{"formula": "MgCdSTe", "sg": "R3m", "case": "(11-20) surface, 8.6 Å film", "xc": "N12", "EA [eV]": 3.5}